compound	symmetry	case	theory	energy relative to the unstrained structure [meV atom⁻¹]	tension-positive uniaxial stress [GPa]
Ca$_{2}$BaP$_{2}$	P$\bar{3}$m1, no. 164	+3% [11$\bar{2}$0] uniaxial strain, lateral dimensions fixed	MACE-MPA-0 (machine-learned potential)	5.832	1.994